Within r2SCAN+rVV10, Ag(111) surface is found to have a d-band centroid of outermost-layer Ag measured from the Fermi level of -4.45 eV.